HSE06 gives YScZn$_{2}$ (Fm$\bar{3}$m) a DOS within ~0.2 eV of E$_{F}$ of 0.645 states/eV per atom and a Fermi velocity averaged over the Fermi surface of 4.690 10⁵ m/s.

r2SCAN predicts that pentacopper silicide (R32) has a DOS within ~0.2 eV of E$_{F}$ of 0.273 states/eV per atom, a ħω_p (directional average) of 6.661 eV, a ħω_p,ab of 6.643 eV, an unscreened plasma frequency along c of 6.698 eV, an orientation-averaged ρλ product of 9.687 10⁻¹⁶ Ω m² and a ρλ perpendicular to the c-axis of 9.293 10⁻¹⁶ Ω m².

PBEsol gives YScIrNi (F$\bar{4}$3m) a formation energy from the elements of -0.64 eV atom⁻¹.

PET-OMAD-S (machine-learned potential) gives cadmium indium selenide (I4/m) an average volume per atom of 28.0 Å³/atom.

r2SCAN predicts that TiCu$_{3}$ (Pm$\bar{3}$m) (remark: without LO-TO splitting) has a highest phonon wavenumber at q = 0 (without LO–TO splitting) of 243 cm^-1.

r2SCAN gives AgCuSc$_{2}$Se$_{4}$ (I$\bar{4}$2m) an average volume per atom of 25.8 Å³/atom.

MVS predicts that MgZn$_{3}$Hg$_{2}$S$_{5}$Se (Cm) has an average electron effective mass of 0.20 m₀.

HSE06 predicts that ScInZnSe$_{3}$ (Cmcm) has a calculated smallest valence-to-conduction band gap at the same k-point of 2.065 eV and a directional harmonic mean hole mass ⟨1/m$_{h}$*⟩⁻¹ of 0.702 m₀.

HSE06 gives Ta$_{2}$TiMoSi$_{4}$ (Pmm2) an average volume per atom of 15.2 Å³/atom.

r2SCAN gives Ta$_{3}$AuZn$_{2}$ (P4/mmm) (in the Ta$_{3}$CuZn$_{2}$ lattice) a DOS within ~0.2 eV of E$_{F}$ of 0.427 states/eV per atom.

MS-PBEl predicts that Ti$_{2}$SiGe (Pm) has a calculated energy band gap of 0.00 eV.

r²SCAN+D3(BJ) predicts that HfTiSe$_{2}$Te$_{2}$ (Pm) (biaxial ε$_{∥}$ = +1.5%, (100) plane) has a frequency of the lowest Γ-point optical mode (negative values denote imaginary frequencies) of 73.31 cm^-1.

PBEsol gives TaZnAl$_{2}$ (I$\bar{4}$m2) (in the WZnAl$_{2}$ lattice) a ρλ perpendicular to the c-axis of 15.31 10⁻¹⁶ Ω m² and a bulk resistivity × MFP, c direction of 13.59 10⁻¹⁶ Ω m².

PBEsol gives GeSiO$_{4}$ (Cmmm) an average volume per atom of 8.6 Å³/atom.

BEEF-vdW predicts that Ti$_{3}$Au (P4/mmm) has a DOS within ~0.2 eV of E$_{F}$ of 1.041 states/eV per atom and a Fermi velocity averaged over the Fermi surface of 2.014 10⁵ m/s.

PET-OMAD-S (machine-learned potential) gives NaGeN (P6$_{3}$mc) an average volume per atom of 14.2 Å³/atom.